First-principles data

formula, space group, system, theory, remark, result
AuAg2S2, I4/mmm, "(101) surface, 10.8 Å film", HSE06, -, calculated band gap 0.00 eV
AlMoV2, P4_2/mmc, -, HSE06, -, electronic density of states near the Fermi level (within about 0.4 eV) 0.721 states/eV per atom
Ni2Ti13, P-1, -, EAM (force field), without LO-TO splitting, highest phonon wavenumber at q = 0 (without LO–TO splitting) 301 cm-1
NbN (niobium nitride), P-62m, "Ti(Nb) defect (3-fold site), 1 out of 18", MACE-MPA-0 (machine-learned potential), -, ΔE_sub -1.06 eV
ordered Sc0.75In0.25N, I4/mmm, "Si(In) defect, 1 out of 4", PBEsol, -, calculated largest energy gap near the Fermi level 0.488 eV; calculated E_gap (HOMO-LUMO) 0.000 eV
Na2Nb2Se3S, P3m1, "(11-20) surface, 7.0 Å film", HISS, doubtful: it includes the strain energy of another functional's geometry, surface energy σ 1.07 J m-2
Zr3Fe, P4/mmm, -, HSE06, doubtful: it includes the strain energy of another functional's geometry, ΔHf 0.12 eV/atom
Cu2Pd5Mo, Fmmm, -, r2SCAN+SOC, -, electronic density of states near the Fermi level (within about 0.4 eV) 0.718 states/eV per atom
ordered Ba0.5Sr0.25Ca0.25Te, P2/m, -, PBEsol, -, ΔHf -1.73 eV/atom
V3Pd5, Cmmm, "Nb substituting for V (next to 8 Pd and 4 V), 1 in 12", HSE06, doubtful: it includes the strain energy of another functional's geometry, ΔE_sub -0.15 eV
(100) TaTi4N4 surface, I4/m, 10.0 Å thick, r²SCAN, -, calculated band gap 0.00 eV
ordered Hf0.5Zr2.5In4, Cmmm, -, r²SCAN, -, average nearest-neighbor distance around Zr (CN = 10) 3.124 Å
ordered CdSn0.5Si0.5O3, R3, "Ga(Sn) defect, 1 out of 4", AM05, -, calculated largest energy gap near the Fermi level 1.724 eV; calculated E_gap (HOMO-LUMO) 0.000 eV
(100) La3NOS2 surface, C2/m, 7.8 Å thick, HISS+SOC, -, calculated direct band gap 2.278 eV
RuNb2, I4/mmm, "V(Ru)^0 defect, 27 atoms per supercell", SOGGA, -, electronic density of states near the Fermi level (within about 0.4 eV) 0.910 states/eV per atom
SrMgIn2Al, I-4m2, "Sn substituting for Mg, 1 in 5", PBEsol, -, electronic density of states near the Fermi level (within about 0.4 eV) 0.320 states/eV per atom
gamma-Ti3O5, C2/c, "P substituting for O (site 1 of 3), 1 in 20", LDA, doubtful: it includes the strain energy of another functional's geometry, ΔE_sub 6.39 eV
(11-20) SnNi2 surface, P6_3/mmc, 8.5 Å thick, HISS, -, workfunction 4.79 eV
(11-20) corundum-type vanadium sesquioxide surface, R-3c, 4.8 Å thick, HSE06, -, IP 4.55 eV
AgGaSeS, Pc, -, rev-vdW-DF2, doubtful: it includes the strain energy of another functional's geometry, alloy formation enthalpy from the Pna21 parent compounds AgGaS2 and AgGaSe2 4.124 meV/atom
TcSrO3, -, "film, in (110) orientation,, roughly 10 angstroms thick, using the ordered phase's crystallographic axes, outermost oxygen atoms replaced by sulfur", HSE06, -, IP 4.96 eV
Sn3CuAu4, P-6m2, "Cu(Sn)^0 defect (site 1 of 2), 32-atom simulation cell, with respect to the elemental phases", r2SCAN+SOC, doubtful: it includes the strain energy of another functional's geometry, defect formation energy 1.05 eV
ordered Hf0.5Ti3.5CN, Pmm2, -, HISS, -, electronic density of states near the Fermi level (within about 0.4 eV) 0.377 states/eV per atom
TlCa3N, Pm-3m, "Ca(Tl)^0 defect, 40 atoms per supercell", r²SCAN, -, mean outward NN displacement Δr around the defect 0.131 Å; maximum change in position of a host atom 0.131 Å